Calculated properties

- gaseous SiMe3(SH), name: trimethyl(sulfanyl)silane: binary-encounter-Bethe (BEB) theory on Hartree-Fock orbitals with an ωB97M-V threshold (remark: not checked against measurements) electron-impact ionisation rate coefficient for Maxwellian electrons at kT = 2 eV 3.9e-16 m³/s, electron-impact ionisation rate coefficient for Maxwellian electrons at kT = 3 eV 3.2e-15 m³/s, electron-impact ionisation rate coefficient for Maxwellian electrons at kT = 5 eV 2.1e-14 m³/s, electron-impact ionisation rate coefficient for Maxwellian electrons at kT = 10 eV 1.1e-13 m³/s
- Co (space group P63/mmc), free-standing 0.64 nm thick (10-10) film, 6 atomic layers, both faces Co-terminated and cut 0.71 Å above the next layer: PBEsol electronic density of states at the Fermi energy, N(EF) 0.830 states/(eV atom)
- amorphous 2:2:1 indium-gallium-zinc oxide, Zn atom (neighbours O at 1.94, 2.01, 2.06 and 2.13 Å; H at 1.91 Å; nearest metal Zn at 2.99 Å; 1.91 Å from the defect) at interstitial H (charge -1; as H on metal; nearest metals Zn at 1.9 Å, In at 1.9 Å, In at 2.1 Å, In at 3.2 Å and In at 3.3 Å): LAK ΔSCF on r2SCAN geometries (remark: not checked against measurements; a learned potential made the glass; usually not the lowest form at this charge; without the cell's charged background, about 0.2 eV higher per unit of positive charge) Zn 2p BE shift vs. mean Zn BE of the defect-free film -0.37 eV
- polar o-phase (Pca21) Hf₀.₅Zr₀.₅O₂ containing uncompensated O vacancies at a site concentration of 3.12%, (001) film, +2% biaxial strain, one Hf₁₆Zr₁₆O₆₂ SQS: PBEsol (remark: not checked against measurements) direction-averaged clamped-strain static permittivity 26.5, out-of-plane static relative permittivity of the film, strain-clamped 26.2, ε∞ (mean) 5.83, εaa(0) at fixed strain, a being the long axis 23.3, εb at fixed strain (static) 29.9, polar-axis (c) static dielectric constant, strain-clamped 26.2